With hybrid DFT (HSE06), we obtain for W<sub>Mo</sub> in CoRhMo<sub>2</sub> (P4/mmm) (1 of 16 replaced) a substitutional energy of 0.01 eV.

With DFT (r2SCAN), we obtain for v<sub>Hf</sub><sup>0</sup> (site 2 of 2) in GaZnHf<sub>4</sub>N<sub>2</sub> (P-6m2) (32-atom cell, chemical potentials of the pure elements) an E<sub>f</sub> of 3.34 eV.

Calculations on Pd5CuIn2 (Pbam) with r2SCAN+SOC yield a density of states within about 0.4 eV of the Fermi energy of 0.352 states/eV per atom.

With hybrid DFT (HSE06), we obtain for C<sub>P</sub> in WPdP<sub>2</sub> (P6<sub>3</sub>/mmc) (1 of 16 replaced) a density of states within about 0.4 eV of the Fermi energy of 0.179 states/eV per atom.

Calculations on RuB (ruthenium monoboride) (I4<sub>1</sub>md) with rev-vdW-DF2 (remark: doubtful: it includes the strain energy of another functional's geometry) yield a formation energy per atom of -0.24 eV per atom.

With DFT (PBEsol), we obtain for v<sub>Al</sub><sup>0</sup> in AlFe<sub>3</sub>N<sub>4</sub> (R3m) (32-atom host supercell) (remark: doubtful) a cell spin magnetic moment of 1.975 Bohr magnetons and a largest local magnetic moment (spin contribution) of 0.379 Bohr magnetons.

With DFT (PBEsol), we obtain for a (100) slab of GeSc<sub>2</sub>Te<sub>4</sub> (I-4m2) (film 14.6 angstroms in thickness) an E<sub>vac</sub> − E<sub>CBM</sub> of 4.33 eV.

With DFT-LDA, we obtain for cubic perovskite caesium manganese chloride a largest local magnetic moment (spin contribution) of 4.455 Bohr magnetons.

With sX-LDA, we obtain for a (110) slab of CsBr<sub>2</sub> (I4/mmm) (film 13.8 angstroms in thickness) (remark: doubtful: it includes the strain energy of another functional's geometry) a surface energy per unit area of 0.10 J/m^2.

With PBEsol+DMFT, we obtain for a (11-20) slab of VTiN (P3m1) (film 7.2 angstroms in thickness) a maximum PM-phase persistent d-shell moment of 1.016 Bohr magnetons, a maximum equal-time d-shell moment of 2.106 Bohr magnetons and a m*/m<sub>band</sub> of 1.758.

Calculations on CaPtZnAl2 (I4mm) with DFT (PBEsol) yield a density of states within about 0.2 eV of the Fermi energy of 0.487 states/eV per atom.

Calculations on a (100) slab of OsCs<sub>2</sub>O<sub>2</sub>Cl<sub>4</sub> (I4/mmm) (film 7.2 angstroms in thickness) with hybrid DFT (HSE06) yield an avg. NN distance r<sub>NN</sub> of 2.345 Å, a height difference between the highest and lowest nuclei in the film of 6.547 Å and a shortest interatomic distance of 1.719 Å.